Computed values

At the rev-vdW-DF2 level, ThSe2 in P21/m shows a net moment of 0.00 μB per atom.
According to r2SCAN, averaged at 300 K, CaIn<sub>2</sub>P<sub>2</sub> in P6<sub>3</sub>/mmc has a mean hole mass of 0.22 mₑ.
At the r2SCAN meta-GGA level, Li<sub>3</sub>TiO<sub>3</sub>F in Pmn2<sub>1</sub> shows a volume of 10.9 Å³ per atom.
At the DFT (PBEsol) level, BaAgH<sub>3</sub> in Pm-3m shows a logarithmic mean energy of the phonons that couple of 40.3 meV, a London penetration depth without defects of 103 nm, a coherence length without defects of 181 nm, a spread of the superconducting gap over the Fermi surface of 75 % and a product of λ and the phonons' mean square energy of 1454 meV².